{"formula": "BN", "sg": "F-43m", "case": "W on B's site, neutral, 1 unpaired electron", "xc": "DFT-PBEsol", "remark": "from a small supercell, whose images affect the defect strongly; the force constants are rough; sensitive to a small gap between the defect's levels", "minimum principal value of the onsite force-constant tensor Φ_ii of the tungsten atom [eV/Å²]": 32.5, "on-site force constant of W along the intermediate principal axis [eV/Å²]": 42.8, "on-site spring constant k_max of tungsten in the direction of greatest stiffness [eV/Å²]": 47.6}
{"formula": "isolated neutral Be–In atom pair", "case": "lowest electronic state found, relative to the separate atoms", "xc": "scalar-relativistic Hartree-Fock", "remark": "not checked against measurements", "interaction energy at a separation of 0.4 Å [eV]": 796.1, "interaction energy at a separation of 0.45 Å [eV]": 585.6, "interaction energy at a separation of 0.5 Å [eV]": 444.2, "interaction energy at a separation of 0.6 Å [eV]": 269.5, "interaction energy at a separation of 0.7 Å [eV]": 163.2, "interaction energy at a separation of 0.8 Å [eV]": 100.1}
{"formula": "tetragonal HfO₂ in P42/nmc with Ta at 12.5% of the cation sites and cation vacancies at 3.12% of the cation sites for charge neutrality", "case": "stress-free, one quasi-random Hf27Ta4O64 cell", "xc": "r²SCAN+rVV10", "remark": "not checked against measurements; the tetragonal cell is distorted, and is tetragonal only on average", "K_VRH [GPa]": 193, "shear modulus G (VRH) [GPa]": 73}
{"formula": "gallium zinc oxide (amorphous, 1 Ga per 2 Zn)", "case": "Zn atom (neighbours O at 1.96, 1.98, 1.99 and 2.02 Å; nearest metal Zn at 2.91 Å; 2.9 Å from the defect) at interstitial H (charge 0; as H on metal; nearest metals Zn at 1.6 Å, Zn at 1.7 Å, Ga at 2.6 Å, Zn at 2.7 Å and Zn at 2.9 Å)", "xc": "DFT-r2SCAN", "remark": "a learned potential made the glass; the structure isn't a minimum in HSE06; this form is never the stable one in HSE06", "s-projected atomic spin population (PAW sphere) [electrons]": -0.002, "l = 1 projected spin population in the atom's PAW augmentation sphere [electrons]": -0.002, "atomic d spin population ρ_d within the PAW radius [electrons]": 0.003}
{"formula": "4H-SiC", "case": "Pd incorporated on the Si sublattice, on the hexagonal site of Si, net spin 2 μB at charge 0 and 3 μB at charge -1", "xc": "DFT-HSE06", "remark": "such values missed their lab check", "E(q = 0, R_eq of q = -1) − E(q = 0, R_eq of q = 0) [eV]": 0.28, "Huang–Rhys factor in charge state 0, starting from the geometry of charge state -1": 3.9, "effective phonon energy ħΩ in charge state 0, along the 0/-1 configuration coordinate [meV]": 60, "E(q = -1, R_eq of q = 0) − E(q = -1, R_eq of q = -1) [eV]": 0.29, "Huang–Rhys factor in charge state -1, starting from the geometry of charge state 0": 4.0, "effective phonon energy ħΩ in charge state -1, along the 0/-1 configuration coordinate [meV]": 63}
{"formula": "bixbyite In2O3", "sg": "Ia-3", "case": "N on O's site next to interstitial H, charge 0, atom: In with 5 O at 2.14 to 2.28 Å and 1 N at 2.20 Å, 2.2 Å from the defect", "xc": "r²SCAN ΔSCF", "remark": "such values missed their lab check, which had only other elements", "In 3d core-level shift relative to the same site in the perfect crystal [eV]": -0.19, "In 3d XPS chemical shift vs. the mean of all indium sites in the defect-free crystal [eV]": -0.18, "In 3d initial-state CLS vs. the equivalent site in defect-free bulk [eV]": -0.13, "ΔE_B(In 3d) due to final-state effects (vs. the same site in the pristine host) [eV]": -0.06}
{"formula": "an O vacancy near the interface of orthorhombic Hf0.5Zr0.5O2(100) on amorphous Al2O3", "case": "0.0 Å into the amorphous Al2O3 from interface 1, total charge 0, reaction: among the atoms of the O vacancy + H2, a step that breaks Al-H and Al-H and forms Zr-H and Hf-H", "xc": "DFT-r2SCAN", "remark": "one path at one site in one model; not checked against measurements", "initial-state energy on the reaction path, measured from the bare neutral site and isolated H₂ [eV]": -1.26}
{"formula": "amorphous In-Ga-Zn oxide (In:Ga:Zn = 3:1:2)", "case": "defect-free", "xc": "LAK ΔSCF on r²SCAN geometries", "remark": "such values missed their lab check; a learned potential made the glass", "change in the mean binding-energy difference O 1s less In 3d (relative to crystalline In2O3, highest of 7 quenched samples) [eV]": 0.12, "1σ of Δ⟨E_B(O 1s) − E_B(In 3d)⟩ over 7 quenched samples [eV]": 0.06, "change in the mean binding-energy difference O 1s less Zn 2p (relative to crystalline ZnO, mean over 7 quenched samples) [eV]": -0.38, "change in the mean binding-energy difference O 1s less Zn 2p (relative to crystalline ZnO, lowest of 7 quenched samples) [eV]": -0.46, "change in the mean binding-energy difference O 1s less Zn 2p (relative to crystalline ZnO, highest of 7 quenched samples) [eV]": -0.25, "1σ of Δ⟨E_B(O 1s) − E_B(Zn 2p)⟩ over 7 quenched samples [eV]": 0.08}
{"formula": "Si", "case": "Zn–Al defect pair (Zn_Si–Al_Si), charge 0, spin 1/2, about Cs symmetry, nucleus: Si with 1 Zn at 2.32 Å and 3 Si at 2.33 to 2.36 Å, 4.06 Å from the atom with the most spin", "xc": "DFT-HSE06", "remark": "the cell is far too small for this state; rough, as it's sensitive to the k-mesh; the isotropic part lacks core polarization", "²⁹Si A-tensor principal component of least magnitude [MHz]": 10.5, "intermediate-magnitude principal value of the ²⁹Si hyperfine tensor [MHz]": 13.8, "largest-magnitude principal component of A(²⁹Si) [MHz]": 16.3}
{"formula": "planar-constrained hexagonal h-GaN with 33.3% of the cations replaced by In", "case": "clamped to the wurtzite phase's (0001) plane at +3% biaxial strain, one quasi-random Ga32In16N48 cell", "xc": "DFT-r2SCAN", "remark": "not checked against measurements", "total energy relative to the wurtzite-structure film [meV per formula unit]": 381.4}
{"formula": "Sc substituting for Al paired with O substituting for N at the 180° domain wall on (213̄0) in wurtzite AlN", "case": "an IDB* with a kink every 2½ cells, whose step moves those kinks, charge +1, defect at (0.333, 0.667, 0) and (0.667, 0.333, 0) of the non-polar parent's cell, one defect per 82 Å² of wall", "xc": "r²SCAN on r²SCAN+rVV10 geometries", "remark": "not checked against measurements; uncorrected for its images' field, which can attract the wall", "E_b to the domain wall (positive if attractive) [eV]": 0.214, "absolute value of the defect energy difference between the two domains [eV]": 0.000}
{"formula": "indium gallium oxide (amorphous, 3 In per 1 Ga)", "case": "In atom (bonded to 5 O at 2.08 to 2.31 Å), defect-free, quenched sample 3", "xc": "HSE06 on r²SCAN geometries", "remark": "such values missed their lab check, which had only other elements; a learned potential made the glass", "¹¹⁵In NMR quadrupolar coupling parameter C_Q [MHz]": -324}
{"formula": "a-In-Ga-Zn-O (In:Ga:Zn = 1:2:1) containing an H_i defect", "case": "171-atom sample no. 4, Fermi level at the conduction band minimum, against ½H2", "xc": "DD-PBE0", "remark": "a learned potential made the glass; not checked against measurements; includes a lasting rearrangement of the glass", "formation energy E_f at the most favorable site for OH with two neighboring trapped electrons at charge -1 [eV]": 0.07}
{"formula": "freestanding HfO₂ membrane with (111) faces and 5 cation layers, derived from the monoclinic P21/c polymorph", "case": "bare", "xc": "one-shot HSE06 on r²SCAN+rVV10 orbitals and geometries", "remark": "this method missed its lab check; the k-mesh can miss a band edge", "ionization energy (IE) from the bulk VBM to the mean vacuum level of the two faces [eV]": 8.10}
{"formula": "cleavage of the Si–Si bond in the Si cluster model Si(OH)₃-SiH₃ by H₃PO₄ in water", "case": "3 further explicit waters, etchant at 1 mol/L, associative path", "xc": "ωB97M-V/SMD//B3LYP-D4", "remark": "this method missed its lab check; the change with temperature is unreliable", "ΔG‡ at 80 °C (maximum rise in G from the reactants or any prior minimum) [kJ/mol]": 109.6, "log10 of the Eyring rate constant per bond (s⁻¹) at 80 °C and 1 M etchant": -3.3, "ΔG‡ at 160 °C (maximum rise in G from the reactants or any prior minimum) [kJ/mol]": 126.8, "log10 of the Eyring rate constant per bond (s⁻¹) at 160 °C and 1 M etchant": -2.3}
{"formula": "TaN", "sg": "P-6m2", "case": "H migration by the interstitial mechanism, no tunneling, in the fastest direction, along [001], under 1 bar of H2, as if the solution stayed dilute and no compound formed", "xc": "r²SCAN+rVV10 + harmonic transition-state theory on rescaled r²SCAN geometries and vibrations", "remark": "not checked against measurements", "log10 P (permeability in atoms/m/s, T = 100 °C)": -16.8, "log10 P (permeability in atoms/m/s, T = 400 °C)": -0.5, "log10 P (permeability in atoms/m/s, T = 800 °C)": 7.1}